Calculated properties

crystal; symmetry; system; functional; remark; result
cesium monouranate; Cmmm, #65; +2% axial strain in the [100] direction; SG4; -; "ΔE vs. the undeformed cell 0.502 meV per atom; uniaxial stress (+ tensile, − compressive) 0.377 GPa"
intermetallic Ru2RhNi2Co5; R-3m, #166; -; r2SCAN; -; volume 12.2 Å^3/atom
AuAg4Zn4; I4/mmm; -; optB86b-vdW; -; density of electronic states g(E) within roughly 0.2 eV on either side of the Fermi level 0.288 states/eV per atom
intermetallic SrHg2InBi; C2/m, #12; biaxially strained by +2% in the (010) plane; r2SCAN; -; "cell length a 13.06 angstrom; lattice parameter b 5.035 angstrom; lattice constant c 10.41 angstrom; density ρ 9.011 g/cc; mean nearest-neighbour (NN) spacing 3.009 angstrom; shortest Sr–neighbor distance in the first coordination shell 3.382 angstrom"
La6InPb2; P-62m; -; PBEsol; -; ΔEf -0.45 eV atom⁻¹
NOY8; C2, #5; biaxially strained by -1.5% in the (010) plane; PET-OMat-S (machine-learned potential); -; volume 28.6 Å^3/atom
NiPtAl2; P4/mmm; -; PBEsol; -; ΔEf -0.80 eV atom⁻¹
intermetallic La2Au6Al; P-3m1, #164; -; r²SCAN+rVV10+SOC; doubtful: it includes the strain energy of another functional's geometry; ΔEf -0.71 eV atom⁻¹
ordered Cs0.25Rb0.25K0.5CaSb; I4mm, #107; -; SevenNet-l3i5 (machine-learned potential); -; ΔEf -0.79 eV atom⁻¹
Sr4MgZnSb4; Cm; -; r2SCAN; -; electron effective mass m* 0.30 m₀
cadmium zinc telluride Cd2ZnTe3; P3m1, #156; -; Stillinger-Weber (force field); -; incompressibility 47 GPa
intermetallic AlCu5; P2/m, #10; -; EAM (force field); -; "GH 17.37 GPa; Young's modulus (Voigt–Reuss–Hill average) 48.87 GPa; νH 0.407; polycrystalline longitudinal sound velocity 3.834 km s⁻¹; isotropic aggregate VS 1.517 km s⁻¹; elastic-constant Debye temperature TD 219.7 K"